{"formula": "initially bare amorphous HfO2, after adsorbing 7.5 HF per nm²", "case": "removal of one surface atom as H2O(g), 1.20 nm² cell", "xc": "RPBE//r2SCAN+rVV10", "remark": "not checked against measurements; a rebuilt layer, which a real surface needn't reach; an upper bound; one patch of a glass that a learned potential made", "ΔE_rem (minimum over sites found, any ligands supplied by the surface) [eV]": 0.62}
{"formula": "OH-terminated a-Al2O3 with 5.4 HCl/nm² adsorbed (rearranged structure)", "case": "removal of one surface atom as AlCl3(g), 1.11 nm² slab cell", "xc": "RPBE//r2SCAN+rVV10", "remark": "not checked against measurements; a rebuilt layer, which a real surface needn't reach; an upper bound; one patch of a glass that a learned potential made", "ΔE_rem (minimum over sites found, any ligands supplied by the surface) [eV]": 1.36}
{"formula": "Si0.5Ge0.5(100)-(2×1) with one Cl per dimer atom, after substituting F for 3.3 Cl per nm²", "case": "removal of one surface atom as SiF(g), 1.23 nm² slab cell", "xc": "HSE06//r2SCAN+rVV10", "remark": "not checked against measurements; an upper bound; one random arrangement of the alloy", "ΔE_rem (minimum over sites found, any ligands supplied by the surface) [eV]": 5.22}
{"formula": "initially bare Mo(100), after adsorbing 2.5 F per nm²", "case": "removal of one surface atom as Mo(g), 0.79 nm² cell", "xc": "r2SCAN+rVV10", "remark": "not checked against measurements; a rebuilt layer, which a real surface needn't reach; an upper bound; r2SCAN+rVV10's magnetism here may be an artefact", "ΔE_rem (minimum over sites found, any ligands supplied by the surface) [eV]": 6.33}
{"formula": "initially unpassivated platinum (111) surface with chlorine adsorbed to an areal density of 7.5 atoms/nm²", "case": "removal of one surface atom as PtCl2(g), 0.80 nm² slab cell", "xc": "rev-vdW-DF2//r2SCAN+rVV10", "remark": "not checked against measurements; an upper bound", "ΔE_rem (minimum over sites found, any ligands supplied by the surface) [eV]": 3.68}
{"formula": "initially unpassivated ruthenium (0001) surface with chlorine adsorbed to an areal density of 1.3 atoms/nm²", "case": "removal of one surface atom as Ru(g), 0.76 nm² slab cell", "xc": "rev-vdW-DF2//r2SCAN+rVV10", "remark": "not checked against measurements; an upper bound", "ΔE_rem (minimum over sites found, any ligands supplied by the surface) [eV]": 8.70}
{"formula": "initially bare InP(110), after adsorbing 8.2 HCl per nm²", "case": "removal of one surface atom as InCl3(g), 1.47 nm² cell", "xc": "RPBE//r2SCAN+rVV10", "remark": "not checked against measurements; a rebuilt layer, which a real surface needn't reach; an upper bound", "ΔE_rem (minimum over sites found, any ligands supplied by the surface) [eV]": 0.72}
{"formula": "Br adsorbed on clean Si(100)-p(2×2) with tilted dimers, 10.2 atoms/nm²", "case": "removal of one surface atom as SiBr2(g), 1.18 nm² slab cell", "xc": "r2SCAN+rVV10", "remark": "not checked against measurements; a rebuilt layer, which a real surface needn't reach; an upper bound", "ΔE_rem (minimum over sites found, any ligands supplied by the surface) [eV]": 1.62}